Simulation summary

Crystal	Space group	Method	in-plane (ab) electron effective mass [mₑ]	Electron effective mass along [001] [mₑ]
Fr$_2$RbBr$_3$	P$\bar{3}$m1	r2SCAN+rVV10	0.35	0.37
MgHgCd$_2$Se$_4$	I$\bar{4}$2m	r2SCAN+rVV10	0.12	0.13